amorphous In-Ga-Zn-O (In:Ga:Zn = 1:1:2), O atom (of those within 4 Å) whose 1s level changes most at an O vacancy holding one H (charge +1); HSE06 ΔSCF on r2SCAN geometries (remark: not checked against measurements; a learned potential made the glass; without the cell's charged background, about 0.2 eV higher per unit of positive charge; some sites include a lasting rearrangement of the glass); average O 1s binding energy shift of 17 sites with respect to the O average in the defect-free film 0.24 eV; O 1s chemical shift with respect to the average O 1s binding energy in the defect-free film, lowest of 17 sites -0.96 eV; O 1s core-level shift (CLS) from the mean O 1s BE of the defect-free film, maximum across 17 sites 0.81 eV